First-principles data

1. 2H-vanadium ditelluride: r2SCAN+rVV10 magnetic moment per atom 0.00 Bohr magnetons per atom
2. MnScN2 (manganese scandium nitride) (No. 12): r²SCAN (remark: the magnetic order is undecided) magnetic moment per atom 0.00 Bohr magnetons per atom
3. ZnPt2O5 (zinc platinum oxide) (No. 12): HSE enthalpy of formation -0.72 eV per atom
4. lithium titanyl phosphate (LiTiO(PO4)) (No. 62): HSE06, on the structure from r2SCAN+rVV10 electronic contribution to the relative permittivity at the HSE06 level 3.39
5. copper(III) oxide (Cu2O3) (No. 167): r2SCAN+U MFP above which phonons contribute half of κL at 300 K from the Boltzmann transport equation with r²SCAN+U 95.6 nm, r2SCAN+U BTE 4ph share of heat-carrying phonon scattering at T = 300 K 2.6 %, enhancement of lattice thermal conductivity by isotopic purification at 300 K (r2SCAN+U) 1.7 %
6. ZnInAl2As3Se (Pmm2), temperature: 300: Boltzmann equation in PET-MAD, on a structure that the potential relaxed and DFT didn't MLIP-BTE fraction of phonon thermal conductivity arising from intermode tunneling at 300 K 0.43 %, 4ph share of the total scattering rate of heat-carrying phonons at 300 K (phonon BTE with an ML potential) 9.6 %, phonon MFP at 50% of cumulative κL at 300 K from the Boltzmann transport equation with an MLIP 210.8 nm, BTE-calculated a-axis lattice thermal conductivity κL at T = 300 K using a machine learning potential (MLP) 16.67 W/m·K, MLIP-based phonon thermal conductivity in the b direction at 300 K from Boltzmann transport theory 15.85 W/m·K, κL along c at 300 K (MLIP-BTE) 12.00 W/m·K
7. Hf2Ti5N9 (C2/m): r²SCAN shear modulus 172 GPa, elastic modulus (E) 425 GPa
8. layered LCO (No. 166): r2SCANh calculated E_gap 3.43 eV